Task: estimate the RPBE result for the Ge-doped (112̄1)[11̄00] symmetric tilt GB in hcp Ru (1 solute atom per 0.84 nm²) (remark: only its sign in r2SCAN was checked against measurements).
Answer: solute-induced change in the work of separation per solute atom in the Rice-Wang model, solute staying where cleavage leaves it (negative = embrittling) -1.68 eV

Q: What does r2SCAN give for a near-interface carbon interstitial in SiO₂/4H-SiC(112̄0) (depth 0.7 Å on the 4H-SiC side of interface 2, 1-C/3-Si bonded at q = +2, 1-C/3-Si bonded at q = -2) (remark: one site in one model; includes a wider rearrangement of the stack; the defect moves or rebonds away from this site; not converged with the cell's size; its depth differs with its charge; the same calculation in HSE06 missed its lab check)?
A: The U_eff = E(q+1) + E(q−1) − 2E(q) at q = +1 is 0.98 eV and the U_eff = E(q+1) + E(q−1) − 2E(q) at q = 0 is 1.32 eV.

Task: estimate the DD-r²SCAN result for the complex formed by a lanthanum dopant on a hafnium site and a tantalum dopant on a hafnium site in ordered Hf₀.₅Zr₀.₅O₂ [Pc] (chemically ordered alloy, most stable configuration at every charge state) (remark: the supercell may bias an open shell's anisotropy; not checked against measurements).
Answer: formation energy shift per percent of tensile biaxial (001) strain, q = -1, at E_F = E_V -231 meV/% and dE_f/dε (uniaxial stress ∥ [100], tensile ε > 0, q = -1, E_F = E_VBM) -38 meV/%

Task: estimate the HSE06 result for a platinum dopant on a gallium site in ordered Ga₀.₈₇₅Al₀.₁₂₅As [F4̄3m] (ordered alloy, Wyckoff position 4a, coordinated by 4 As at an average distance of 2.46 Å) (remark: spin-orbit coupling matters here, and is left out; less sure for a partly filled d or f shell).
Answer: ε(1+/0) − E_v 0.32 eV, donor ionization energy (1+/0) 1.16 eV, acceptor ionization energy (0/1-) 0.78 eV and E_c − ε(0/1-) 0.71 eV

Task: estimate the PBEsol on r²SCAN geometries result for a manganese dopant on a molybdenum site in moly disilicide (MoSi₂) [I4/mmm] (Δμ_i ≤ 0 and vacancy E_f ≥ 0 as the only bounds on the rich limits, no limits from other compounds) (remark: not checked against measurements; may not be converged with the cell's size).
Answer: Mn impurity formation energy in the Mo-rich limit, referenced to bulk Mn 0.84 eV and Mn impurity formation energy in the Si-rich limit, referenced to bulk Mn -0.96 eV

Task: estimate the rev-vdW-DF2 result for C₂H₅(a) → C₂H₄(a) + H(a) on HfN(100)-Hf/N.
Answer: r(C···H) of the scissile bond in the transition structure 1.87 Å, modulus of the imaginary harmonic frequency of the transition structure on a rigid slab 493 1/cm, total net Bader charge of the adsorbed species in the TS geometry -0.62 e and ΔZPE‡ (forward) -0.14 eV

Q: What does PBEsol ΔSCF on r²SCAN+rVV10 geometries give for a surface Zr atom (bonded to 6 O, and to Cl of the adsorbate; 1.3 Å below the adsorbate-free surface's top heavy atom; one of 3 alike) beside reacted SOCl2 (split into ClOS (on O and Zr) and Cl (on Zr)) on bare (1̄11) surface of monoclinic ZrO₂ (adsorbed at an areal density of 0.75/nm²) (remark: its lab check passed, but had no case like this; other products may be lower; less sure for a transition metal in a compound)?
A: The Zr 3d5/2 relative binding energy (substrate line set to zero) is 0.06 eV.

Q: What does PBEsol ΔSCF on r²SCAN+rVV10 geometries give for a Zr atom (in Cl3Zr; bonded to 3 Cl, and to N of the surface) of the adsorbed product of the step ZrCl4 → ZrCl3* + Cl* on bare TiN (100) substrate (adsorbed at an areal density of 0.86/nm²) (remark: its lab check passed, but had no case like this; its calibration, in a metal, may not carry over; the product may have lower forms; less sure for a transition metal in a compound)?
A: The BE(Zr 3d5/2) relative to the Fermi edge with single-line experimental calibration is 180.18 eV.

Q: What does RPBE on rescaled r²SCAN geometries give for cleavage through a sheet of P on Ir sites in the (111) plane of Ir [Fm-3m] (3.91 P per nm² or 1 per 4 primitive cells of the plane, neutral cell, cut between atomic planes 2.22 Å apart) (remark: not checked against measurements)?
A: The Griffith work of fracture after relaxation (both fracture surfaces together) is 3.37 J/m².

Task: estimate the r²SCAN+rVV10 on rescaled rev-vdW-DF2 geometries result for inward diffusion of S at the stepped Rh(211) surface (1.4 S atoms/nm², from its most stable site on the surface to that up to 2.15 Å deep) (remark: not checked against measurements; the slab may have a lower magnetic state; the saddle leads to a state with a displaced host atom).
Answer: overall activation barrier E_a (not ZPE-corrected) 2.93 eV

Q: What does HSE06-D3(BJ)//r²SCAN+rVV10 give for the etch step *Ge + *OH + HBr(g) → *Ge-Br + H2O(g) (HBr turning OH into H2O; once the site has reacted with 1 HBr) on clean rutile GeO₂(110) surface (1.07 nm² slab model) (remark: sensitive to the slab's thickness)?
A: The computed initial thin-slab band gap including surface states is 3.07 eV, the highest occupied level of the slab relative to the vacuum level before reaction is -8.55 eV, the lowest unoccupied level of the slab relative to the vacuum level before reaction is -5.48 eV, the computed transition-state bandgap of the thin slab with surface states is 3.18 eV, the computed band gap E_g of the thin slab after reaction (surface states included, any gas-phase product removed) is 2.66 eV and the vacuum-aligned highest occupied level of the product slab, free of gaseous products is -8.60 eV.

Task: estimate the rev-vdW-DF2 result for migration of the N atom deeper into RuAl at its Al-terminated (100) surface (adsorbed nitrogen at 5.6 atoms per nm² (4 per cell), only the most loosely bound atom leaving the adlayer, from its most favorable surface site to its most favorable site at most 2.15 Å below the surface) (remark: not checked against measurements; the saddle leads to a state with another adatom moved).
Answer: overall activation barrier E_a (not ZPE-corrected) 1.65 eV and zero-point energy correction to the barrier -0.02 eV

Q: What does HSE06 give for a nitrogen dopant on a selenium site in α-dibismuth triselenide (Wyckoff position 6c, 3-fold coordinated by Bi, mean distance 2.85 Å, elemental reservoirs) (remark: not checked against measurements)?
A: The defect formation energy E^f for a mid-gap Fermi level is 3.11 eV, the q minimizing the formation energy E_f(q) at E_F = E_g/2 above the VBM is -1 e and the formation energy at the VBM for charge state -1 is 3.53 eV.

Task: estimate the r2SCAN result for Ca at the coincidence-site-lattice interface Cu(111)/bcc Ta(110) (in place of copper at 3.1 Å from the interface, solute coverage of one atom per 0.78 nm², 14 surface cells matched to 10, twisted by 10.2°, tantalum under 3.1% and -2.7% strain) (remark: not checked against measurements; an idealized interface, with no sites tried inside the Ta).
Answer: E_seg relative to a substitutional site in bulk Cu (negative if bound) -0.45 eV

Task: estimate the B3LYP-D4/C-PCM with no outer waters result for the [Y(C₂O₄)(OH)(H₂O)₅] species in an aqueous medium (dodecahedral, singlet, ligand bound by 2 carboxyl O; ligand, in any protonation state: oxalate).
Answer: shortest distance from Y to a coordinated carboxyl O atom 2.324 Å, longest Y–O coordination bond length to a carboxyl donor atom 2.348 Å, Y–O(hydroxide) bond distance 2.193 Å, minimum Y–O(H2O) bond distance 2.448 Å and longest Y–OH2 bond length 2.499 Å

Q: What does r²SCAN+rVV10 give for an O vacancy near the interface of amorphous HfO₂ on monolayer WS₂ (5.1 Å inside amorphous HfO₂ from interface 2, site coordinated by 3 Hf, Fermi level at the valence band maximum of single-layer WS₂, relative to O₂ molecules) (remark: one site in one model; not checked against measurements)?
A: The formation energy, charge state +1 is 4.97 eV and the formation energy, charge state 0 is 7.05 eV.

Task: estimate the HSE06 on r²SCAN geometries result for the recoil ejection of SiO from the surface of β-Si₃N₄(101̄0) surface, modified from bare by replacing 2 N with 3 O (0.8 nm⁻²) (SiO kicked as a unit along the outward surface normal, shared ligands included, bound by 3 Si-N and 1 O-Si bonds, Si 1.21 Å below the topmost atom, 1.32 nm² supercell, T = 0 K) (remark: not checked against measurements).
Answer: unrelaxed removal energy of neutral SiO (all atoms fixed) 12.61 eV

Task: estimate the rev-vdW-DF2 result for the surface step H₂* + I* → HI* + H* over Si/Ti-terminated Ti₅Si₃(0001) (remark: the program warned about an electronic state; the barrier may be too low, as DFT didn't follow the whole path).
Answer: breaking H–H bond length in the transition state 1.93 Å, transition-state H–I distance for the bond being formed 1.78 Å, modulus of the imaginary harmonic frequency of the transition structure on a rigid slab 54 1/cm, total net Bader charge of the adsorbed species in the TS geometry -0.79 e and ΔZPE‡ (forward) -0.11 eV

Q: What does r²SCAN ΔSCF give for a metal with a share of the trapped electrons at interstitial H (charge -1; with two electrons trapped on metals) in a-InGaZnO (In:Ga:Zn = 1:1:4) (remark: not checked against measurements; a learned potential made the glass; without the cell's charged background, about 0.2 eV higher per unit of positive charge; most sites may ionize in a larger cell; some sites aren't minima in HSE06; some sites include a lasting rearrangement of the glass; most sites are probably less stable than at charge +1)?
A: The ΔE_B(Ga 2p) relative to the Ga average in the defect-free film (mean of 5 sites where the atom is Ga) is -0.61 eV, the lowest Ga 2p binding energy shift among 5 Ga sites with respect to the Ga average in the defect-free film is -1.20 eV and the Ga 2p core-level shift (CLS) from the mean Ga 2p BE of the defect-free film, maximum across the 5 sites that are Ga is 0.00 eV.

Task: estimate the HSE06 (partly with r²SCAN force constants) + T-matrix and Boltzmann transport result for Pb on Mg's site in MgO [Fm-3m] (charge +2, no free-carrier scattering) (remark: the same calculation in r2SCAN missed its lab check on dopants that give free carriers; the defect's scattering is probably a little low).
Answer: κ_L at room temperature with 1 × 10¹⁷ defects/cm³ 54.8 W m-1 K-1, 300 K lattice thermal conductivity at a defect density of 1E18 cm-3 54.3 W m-1 K-1, κ_L at room temperature with 1 × 10¹⁹ defects/cm³ 50.4 W m-1 K-1, k_ph (300 K, defect conc. 1e20 cm⁻³) 34.5 W m-1 K-1 and lattice thermal conductivity at room temperature for a defect concentration of 1 × 10²¹ cm⁻³ 12.2 W m-1 K-1

Q: What does HISS give for a Si dangling bond (backed by two Si and one O) near the interface of SiO2 on Si(001) (model 3) (0.7 Å into the Si from interface 2, total charge 0, reaction: Si-H + HF → Si-F + H2) (remark: one path at one site in one model; an end point may not be fully relaxed; not checked against measurements)?
A: The initial-state energy relative to the isolated neutral passivated site and gas-phase HF is 0.21 eV, the transition-state energy E_TS referenced to the isolated neutral passivated dangling bond and HF(g) is 1.65 eV and the ΔE_rxn (separated reactants → separated products) is -0.92 eV.

Task: estimate the HSE06 result for a vacant Al site close to the coherent, pseudomorphic Al₀.₅Ga₀.₅N/GaN(0001) interface (4.1 Å into Al₀.₅Ga₀.₅N from interface 1, Ga-face (0001) GaN against Al₀.₅Ga₀.₅N, site bonded to 4 N) (remark: one site in one model; the defect moves or rebonds away from this site).
Answer: integrated spin density in charge state +2 1 μ_B, closest N–N distance across the vacancy at charge +2 1.42 Å and largest atomic Hirshfeld spin population, on N, charge state +2 0.58 μ_B

Task: estimate the r²SCAN+rVV10 result for ZrCl4 adsorbed on α-cristobalite SiO2(101) with 4.9 NH2 per nm² (coverage 0.61 per nm², intact) (remark: the surface is metastable, as it has a lower form).
Answer: deformation energy of the surface 0.52 eV, deformation energy of the adsorbate 1.01 eV, adsorbate-surface interaction energy E_int at the adsorbed geometry -3.23 eV, change in nonlocal dispersion energy on adsorption -0.48 eV, ΔZPE of adsorption 0.02 eV and maximum adsorbate vibrational wavenumber (harmonic approximation) 390 1/cm

Task: estimate the r²SCAN+rVV10 on rev-vdW-DF2 geometries result for an ordered monolayer of the alcohol C8H18O (R-OH → RO* + ½ H2, R = octyl) on clean Ni(111) (molecular coverage 4.81 nm⁻², 1 per periodic cell) (remark: not checked against measurements; uncertain by about 0.2 μB).
Answer: m_spin(coated FM slab) − m_spin(uncoated FM slab) -0.4 μB per molecule

Q: What does r²SCAN+rVV10 give for the band of the umbrella of CH3 bonded to N (mixed with the antisymmetric deformation of CH3 bonded to Si; 2 modes per cell) at the reacting site after the step SiMe3(NMe2) → SiMe3* + NMe2* on bare Si(100), with buckled dimers (p(2×2)) (1.2 nm² cell) (remark: not checked against measurements; the product may have lower forms)?
A: The absolute IR intensity A per cell (E-field perpendicular to the surface) is 2.5 km/mol.

Q: What does r²SCAN on HSE06 geometries give for the complex formed by a lithium dopant on a gallium site and a tin dopant on a gallium site in wurtzite gallium mononitride (charge 0, spin 1/2, about C1 symmetry, nucleus: N with 4 Ga at 1.95 Å, 2.99 Å from the atom with the most spin)?
A: The C_Q(¹⁴N) is 0.22 MHz and the atomic spin population (Voronoi partitioning) is 0.053 electrons.

Task: estimate the r2SCAN result for a Zn atom (bonded to 5 O; 3.43 Å from the defect) at interstitial H (charge -1; as a hydroxyl; nearest metals Zn at 2.4 Å, Zn at 2.6 Å, Zn at 2.7 Å, Zn at 2.9 Å and Zn at 3.0 Å) in a-InZnO (In:Zn = 1:5) (remark: not checked against measurements; a learned potential made the glass; it may ionize in a larger cell; metals trap two of the electrons, and in HSE06 such forms are almost never as stable as charge +1; without the cell's charged background, about 0.2 eV higher per unit of positive charge; with the core hole its sign may differ).
Answer: initial-state contribution to the Zn 1s binding energy shift from the average over Zn atoms in the defect-free film -0.43 eV and Zn 1s binding energy shift in the initial-state approximation, relative to the same atom without the defect 0.07 eV

Task: estimate the PBEsol on HSE06 geometries result for the complex formed by a silicon dopant on a hafnium site and a zirconium dopant on a hafnium site in hafnium(IV) oxide (HfO₂) [Pca2₁] (charge +1, spin 1/2, about C1 symmetry, nucleus: Hf with 7 O at 2.10 to 2.24 Å, 3.62 Å from the atom with the most spin) (remark: the electron may be partly the host's own; the isotropic part lacks core polarization).
Answer: isotropic component of the ¹⁷⁷Hf hyperfine tensor -9.19 MHz and ¹⁷⁷Hf anisotropic hyperfine parameter b (A∥ = a + 2b) 0.18 MHz

Q: What does HSE06 on r²SCAN geometries give for an O atom (bonded to 2 Ga and 1 Zn at 1.82 to 1.90 Å) in a-InGaZnO (In:Ga:Zn = 1:4:1) (defect-free quenched configuration #4) (remark: such values missed their lab check; a learned potential made the glass)?
A: The ¹⁷O quadrupolar coupling constant C_Q is 5.57 MHz.

Q: What does HSE06 give for the complex formed by a chlorine dopant on a carbon site and a gallium dopant on a silicon site in 4H-carborundum (4H polytype, charge -1, spin 1/2, on the hexagonal site of C and the hexagonal site of Si, about C1 symmetry, nucleus: Si with 4 C at 1.89 Å and 1 Si at 2.63 Å, 2.63 Å from the atom with the most spin) (remark: rough, as it's sensitive to the k-mesh; the isotropic part lacks core polarization)?
A: The ²⁹Si a_iso is -20.7 MHz and the axial spin-dipolar term b of the ²⁹Si A-tensor (A∥ = a_iso + 2b) is -1.50 MHz.

Q: What does r²SCAN+rVV10 give for the reaction Ga-O + CH3OH → Ga-OCH3 + H-O of one molecule with one Ga-O bond in vitreous InGaZnO₄ (one bond selected for low product energy, r = 1.84 Å, CN(attacked Ga) = 4 O, CN(leaving O) = 2 Ga + 1 Zn, angles to the bond at the leaving atom 111° and 123°) (remark: a learned potential made the glass; other bonds change too)?
A: The ZPE correction to the energy of the reactant complex (relative to the isolated molecule and pristine glass) is 0.12 eV and the change in zero-point energy on reaction (from the free molecule and the empty glass) is 0.09 eV.

Task: estimate the RPBE//rev-vdW-DF2 result for CCHCHCHCHCC* dissociating to CHCHCHC* + CHCC* on Al/Cu-terminated θ-CuAl₂ (101) (remark: not checked against measurements; the surface itself rearranges).
Answer: reaction energy for separately adsorbed reactants and products 0.66 eV